| crystal | space group | functional | density of states within about 0.4 eV of the Fermi level [states/eV per atom] | spin polarisation near the Fermi level [%] | largest spin moment on one atom [μB] |
|---|---|---|---|---|---|
| ZrMn$_2$Pd$_9$ intermetallic | #123 | AM05 | 0.736 | 10.89 | 3.943 |